DFT results

| Compound | Space group | Theory | Mean free path of electrons at 300 K in r2SCAN [nm] |
|---|---|---|---|
| MgRh4Al3 | Im-3m, #229 | phonons alone in r2SCAN, at 300 K | 74.2 |